Calculated properties

Ir2Ni8Co (C2/m)
functional: r2SCAN
EFG asymmetry parameter η at the Co site: 0.76
Ir-site V_zz: -2.60 ×10²¹ V/m²
EFG asymmetry parameter η at the Ir site: 0.92

I-4 Cu2ZnGeTe4(001) on I4/mmm Sr3Ti2O7(001)
functional: r²SCAN+rVV10
interface dipole potential: 1.99 eV

Al4HfSc3 (Pmma)
functional: r2SCAN
Hf-site V_zz: 5.98 ×10²¹ V/m²
EFG asymmetry parameter η at the Hf site: 0.31
absolute value of the nuclear quadrupole coupling constant of hafnium: 487 MHz
Hf NQR frequency ν_NQR (highest line): 103 MHz

Nd3Ir4Sn13 (Pm-3n), 193Ir Mössbauer spectrum
functional: r2SCAN
Ir quadrupole splitting: 0.68 mm/s
Ir-site V_zz: 4.43 ×10²¹ V/m²
EFG asymmetry parameter η at the Ir site: 0.00

a-TiO1.71N0.19 in contact with Ge7Sn
functional: r²SCAN with hybrid band edges
remark: a learned potential made the glass; this method failed its lab check
electron tunneling barrier: 1.462 eV

Ir2Ti3Ge3 (P-62m)
functional: r2SCAN
Ir-site V_zz: 9.68 ×10²¹ V/m²
EFG asymmetry parameter η at the Ir site: 0.09

ScIrGa5 (P4/mmm), 193Ir Mössbauer spectrum
functional: r2SCAN
Ir quadrupole splitting: 0.95 mm/s
Ir-site V_zz: 6.17 ×10²¹ V/m²
EFG asymmetry parameter η at the Ir site: 0.00

Ir2VMg (P4/mmm)
functional: r2SCAN
absolute value of the nuclear quadrupole coupling constant of vanadium: 0.060 MHz
Ir-site V_zz: 19.4 ×10²¹ V/m²
EFG asymmetry parameter η at the Ir site: 0.00
absolute value of the nuclear quadrupole coupling constant of iridium: 383 MHz
Ir NQR frequency ν_NQR (highest line): 191 MHz

Co7Ti2 (Fmmm)
functional: r²SCAN + SOC
orbital moment per Ti atom (M ∥ c): -0.027 Bohr magnetons
m_L(Ti) with spins along the a direction: -0.029 Bohr magnetons

SnHfO4 (Cmmm), point defect Er_Hf, in the growth environment that most promotes this defect
functional: r²SCAN with HSE06 band edges
remark: further charges may be stable
formation energy (E_F = E_g/2): 0.81 eV

Fe3Nb2Ge (R-3m)
functional: r²SCAN + SOC
magneto-crystalline anisotropy energy density K_MCA: 0.62 MJ/m³
anisotropy energy E_ani: 0.11 meV per magnetic atom

LaCuO2 (01-12)/BiOBr (001) heterointerface
functional: r²SCAN+rVV10 with HSE06 band edges
remark: this method missed its lab check
conduction band offset of LaCuO2 with respect to BiOBr: 3.27 eV